DFT results

- bare Ru(0001) slab, reaction Hf(NMe2)4 → C8H23HfN4* + H* (by C-H scission; Hf(NMe2)4 = tetrakis(dimethylamido)hafnium) at a full inhibitor layer of trimethoxy(propyl)silane (bound by Si(nPr)(OMe)3 → SiC6H15O3* + ½ H2; 1.9 per nm²), less one molecule per cell,, 1.57 nm² supercell: rev-vdW-DF2//r2SCAN+rVV10 (remark: not checked against measurements) reaction energy from the separated reactants to the adsorbed products -1.93 eV